According to GGA-PBEsol, Al3Ga3P2As4 (space group P3m1) (remark: doubtful) has an electron effective mass m* of 0.11 m_0.
According to r²SCAN, InGaSTe (space group #46) (at 6 GPa) has a volume change of -16.60 %.
According to GGA-PBEsol, Na2ScSbTe4 (space group #10) has a hole eff. mass (directional harmonic avg.) of 0.252 m_0, a Hill shear modulus of 19.34 GPa, an aggregate Young's modulus Y (VRH) of 48.54 GPa, a VRH Poisson's ratio of 0.255 and a longitudinal sound speed in the polycrystalline material of 3.406 km/s.
According to r²SCAN, Cu7Sb (space group #225) has a density of states within about 0.2 eV of the Fermi energy of 0.325 states/eV per atom.